gallium monophosphide (GaP), electrons in the conduction band by HSE06 with spin–orbit coupling → absolute Seebeck coefficient S(T = 300 K) at doping level N = 1e+18 cm⁻³ -526 uV/K, absolute Seebeck coefficient S(T = 300 K) at doping level N = 1e+19 cm⁻³ -329 uV/K, absolute Seebeck coefficient S(T = 300 K) at doping level N = 1e+20 cm⁻³ -145 uV/K, absolute Seebeck coefficient S(T = 300 K) at doping level N = 1e+21 cm⁻³ -48 uV/K